Relaxed structures from a DFT study of the reaction SiHCl3* → SiCl3* + H* on Si-terminated tetragonal WSi2(112) precovered with 14.5 F per nm²

They can include metastable forms and reference structures, such as a clean host or a free molecule. Learned potentials proposed many of the starting structures, and made any amorphous part.

A slab (F18Si60W24), relaxed in rev-vdW-DF2 with the first 48 atoms held:
102
Lattice="12.8777 0 0 -3.2607 9.6582 0 0 0 25" pbc="T T F"
Si 3.079 3.092 6
Si 9.518 3.092 6
Si -0.154 6.311 6
Si 6.285 6.311 6
Si 3.051 9.531 6
Si 9.49 9.531 6
Si 5.51 2.3 6.67
Si 11.949 2.3 6.67
Si 2.276 5.519 6.67
Si 8.715 5.519 6.67
Si -0.957 8.739 6.67
Si 5.482 8.739 6.67
W 1.479 1.485 7.322
W 7.918 1.485 7.322
W 4.685 4.705 7.322
W 11.124 4.705 7.322
W 1.451 7.924 7.322
W 7.89 7.924 7.322
Si 3.887 0.671 7.973
Si 10.326 0.671 7.973
Si 0.654 3.89 7.973
Si 7.093 3.89 7.973
Si 3.86 7.109 7.973
Si 10.299 7.109 7.973
Si 3.085 3.098 8.643
Si 9.524 3.098 8.643
Si -0.148 6.317 8.643
Si 6.29 6.317 8.643
Si 3.057 9.537 8.643
Si 9.496 9.537 8.643
W 5.493 2.283 9.294
W 11.932 2.283 9.294
W 2.26 5.503 9.294
W 8.699 5.503 9.294
W -0.973 8.722 9.294
W 5.465 8.722 9.294
Si 1.462 1.468 9.946
Si 7.901 1.468 9.946
Si 4.668 4.688 9.946
Si 11.107 4.688 9.946
Si 1.435 7.907 9.946
Si 7.874 7.907 9.946
Si 3.893 0.676 10.616
Si 10.332 0.676 10.616
Si 0.66 3.896 10.616
Si 7.099 3.896 10.616
Si 3.866 7.115 10.616
Si 10.304 7.115 10.616
W 6.284 6.3 11.245
W 3.034 9.527 11.243
W 9.479 9.501 11.247
W 3.061 3.105 11.285
W 9.517 3.087 11.304
W -0.179 6.297 11.253
Si 8.682 5.481 11.909
Si 5.475 2.29 12.004
Si 2.205 5.549 12.022
Si 5.44 8.691 11.996
Si 11.928 2.211 12.056
Si -1.001 8.664 12.087
Si 1.441 1.431 12.486
Si 11.114 4.694 12.463
Si 7.831 7.92 12.503
Si 7.845 1.446 12.607
Si 4.729 4.724 12.553
Si 1.451 7.968 12.558
W 3.849 7.119 13.129
W 3.944 0.727 13.218
W 10.33 0.656 13.24
W 7.14 3.905 13.151
W 0.657 3.973 13.242
W 10.256 7.083 13.283
Si 2.819 2.825 13.792
Si 3.08 9.429 13.816
Si 9.284 2.881 13.921
Si 6.09 6.251 13.875
Si -0.918 5.595 14.464
Si 8.487 5.661 14.541
Si 8.74 8.688 14.563
Si 8.583 0.141 15.005
F -0.53 9.616 15.039
Si 11.626 1.582 15.129
F -0.216 2.898 15.088
F 3.539 4.201 15.116
Si 2.021 5.032 15.054
F 2.805 6.506 15.061
Si -1.249 8.102 15.108
F 6.064 2.901 15.187
F 10.063 3.558 15.217
F 0.248 7.356 15.312
F 0.129 0.531 15.366
Si 5.027 1.616 15.406
F 8.305 1.377 16.024
F -1.12 5.279 16.029
F 8.214 8.29 16.033
F 5.329 8.557 16.029
F 8.388 5.518 16.136
F 5.8 0.582 16.374
F 3.959 2.147 16.482
F 11.155 1.621 16.644
F 1.604 4.904 16.577
F -1.777 8.143 16.608
